Computed values

SrHgPI [Pmm2, #25] | MACE-MPA-0 (machine-learned potential) (remark: without LO-TO splitting) | highest Γ-point phonon frequency: 305 cm⁻¹
Zr2Ni [I4/mcm], at 2 GPa | EAM (force field) (remark: without LO-TO splitting) | highest Γ-point phonon frequency: 271 cm⁻¹